Computed values

1. HfGa2 [Cmmm], (100) slab, 7.9-Å-thick slab: r2SCAN-L average DOS within approximately ±0.2 eV of the Fermi level 0.542 states/eV per atom
2. TiRu2Ni3Al4 [P4mm], (110) slab, 8.4-Å-thick slab: BLYP (remark: doubtful) average DOS within approximately ±0.2 eV of the Fermi level 0.611 states/eV per atom
3. SrMnSi [P4/nmm], (100) slab, 3.9-Å-thick slab: r2SCAN meta-GGA (remark: doubtful: it includes the strain energy of another functional's geometry) γ_surf 1.10 J/m2
4. CaLa2Pt2 [P4/mbm], neutral Pt vacancy, 30-atom cell: HSE06 hybrid DFT average DOS within approximately ±0.4 eV of the Fermi level 0.692 states/eV per atom
5. AlGa3Se3S2 [Cm]: DFT (PBEsol) computed band gap 0.00 eV
6. Hf2Ta2TeS3Se4 [Cm]: vdW-DF3-opt2 (remark: doubtful: it includes the strain energy of another functional's geometry) HfTaS2Se2–HfTaTe2Se2 mixing energy (P2/m endmembers as reference) 5.610 meV per atom
7. Y2SnN [P6_3/mmc], N-site O (ON), 1 in every 8 substituted: DFT (PBEsol) average DOS within approximately ±0.4 eV of the Fermi level 0.350 states/eV per atom
8. NH4At [P-43m], (110) slab, 12.3-Å-thick slab: HSE06 hybrid DFT IP 5.45 eV
9. ordered CdS0.25Se0.75 [P3m1], Cd-site Ag (AgCd) (site 3 of 8), 1 in every 24 substituted: HSE06 hybrid DFT computed largest gap near EF 1.299 eV, computed gap between the highest occupied and lowest unoccupied levels 0.000 eV
10. In5Al3As2Sb6 [Pm], Te substituting for As (next to 3 Al and 1 In), 1 in 4: HSE06 hybrid DFT computed largest gap near EF 0.620 eV, computed gap between the highest occupied and lowest unoccupied levels 0.000 eV
11. ordered Cs0.75K0.25Cl [Cmmm]: B3LYP computed largest gap near EF 6.345 eV, computed gap between the highest occupied and lowest unoccupied levels 6.345 eV
12. NiAg8 [I4/mmm], (110) slab, 12.0-Å-thick slab: r2SCAN meta-GGA average DOS within approximately ±0.2 eV of the Fermi level 0.306 states/eV per atom